Calculated properties

V5Al in Cmmm, under an applied pressure of 15 GPa / hybrid DFT (HSE06) / theoretical electronic band gap 0.0 eV
TaNbMn2 in P4/mmm / rev-vdW-DF2 / V/N 14 Å³ per atom
MgLaCuP2 in P3m1, (11-20) biaxial strain, ε = -1.6% / DFT (r2SCAN) / lattice parameter a 4.109 Å / length of lattice vector c 6.812 Å / mass density 4.750 g/cc / mean NN distance 2.549 Å / shortest Cu–neighbor distance in the first coordination shell 2.450 Å / longest Cu bond length in the first coordination shell 2.558 Å
stannite-type Cu2ZnSiS4 / DFT (r2SCAN) / lowest zone-centre optic mode frequency (negative when imaginary) 84.98 cm^-1 / mean κ_lat (T = 300 K) 7.657 W m⁻¹ K⁻¹ / κ_L (⊥ c, 300 K) 7.822 W m⁻¹ K⁻¹ / c-axis phonon thermal conductivity κ_ph at T = 300 K 7.325 W m⁻¹ K⁻¹ / orientation-averaged phonon thermal conductivity at 300 K for isotopically pure material 7.735 W m⁻¹ K⁻¹
Ba4Tl3InBi4 in Cm / PET-OMat-S (machine-learned potential) / formation enthalpy -0.6 eV atom⁻¹
Mn3Pd2PtNi6 in C2/m / hybrid DFT (HSE06) (remark: doubtful: the cell isn't fully relaxed) / theoretical electronic band gap 0.0 eV
TiFeMo in Imma / PET-OMat-S (machine-learned potential) / lowest zone-centre optic mode frequency (negative when imaginary) 94.58 cm^-1
Sn2GeSi5 in P3m1, +1.6% biaxial strain in the (0001) plane, other dimensions held / HISS+SOC / strain energy 7.487 meV/atom / average of the two in-plane principal stresses (tension taken as positive) 3.086 GPa
Ca5TeSe4 in Immm / DFT-PBEsol / V/N 26 Å³ per atom
Y5C in R-3m, in the La5C lattice / rVV10 / electronic density of states near the Fermi level (within about 0.2 eV) 1.398 states/eV per atom
Ga2CS in I-42d / DFT (LDA) / electron effective mass 0.36 m_0
In3Se in R-3m / OFR2 (remark: doubtful: it includes the strain energy of another functional's geometry) / formation enthalpy -0.3 eV atom⁻¹
TiSnPtS6 in R3, at 6 GPa / PET-MAD-S 1.6+D3(BJ) (machine-learned potential) / lowest zone-centre optic mode frequency (negative when imaginary) 72.02 cm^-1
In3Ga3Sb2As4 in Cm / DFT (r2SCAN) / highest Gamma-point phonon wavenumber of the calculated cell 243.2 cm^-1
MgB2GeO6 in R-3, (11-20) biaxial strain, ε = +3% / DFT-PBEsol / lowest zone-centre optic mode frequency (negative when imaginary) 225.6 cm^-1 / mean high-frequency relative permittivity 3.411 / direction-averaged n(0) 1.847
C2GeSi5 in P3m1 / PET-OMat-S (machine-learned potential) / formation enthalpy 0.3 eV atom⁻¹